P21/c Hf0.5Zr0.5O2 with 6.25% of the cations replaced by Co, charge-balanced by O vacancies at 3.12% site concentration, zero external stress, random alloy modelled by one Hf15Zr15Co2O62 SQS by r²SCAN+rVV10 (remark: not checked against measurements) -> energy relative to the polar Pca21 phase -41.8 meV per formula unit